[r²SCAN+rVV10] Ac₄N₂Se₂S [C2/m, #12]: hole mass (normal to the bc plane) = 0.41 m_e, hole mass (along c) = 1.6 m_e, hole mass (along b) = 2.2 m_e
[r²SCAN] YScCS [P6₃mc, #186]: hole mass (in the ab plane) = 0.48 m_e, hole mass (along c) = 0.42 m_e
[r²SCAN] Ho₂UO₆ [Immm, #71]: hole mass (along a) = 1.0 m_e, hole mass (along b) = 1.7 m_e, hole mass (along c) = 2.0 m_e
[r²SCAN] RbCa₂GaO₄ [Cmcm, #63]: hole mass (along a) = 1.2 m_e, hole mass (along c) = 49 m_e
[r²SCAN+rVV10] Ca3GeBr2 [Immm]: hole mass (along a) = 0.17 m_e, hole mass (along b) = 1.4 m_e, hole mass (along c) = 2.8 m_e
[r²SCAN+rVV10] Cs6AtBr5 [C2/m]: hole mass (at 3° from [10−1]) = 4.2 m_e, hole mass (at 3° from [101]) = 30 m_e, hole mass (along b) = 32 m_e
[r²SCAN+rVV10] C16H17NO4 [P21]: hole mass (at 2° from a) = 24 m_e
[r²SCAN+rVV10] ZnPdBr6 [C2/m]: hole mass (along b) = 1.0 m_e, hole mass (at 7° from [10−1]) = 1.3 m_e, hole mass (at 20° from [101]) = 4.5 m_e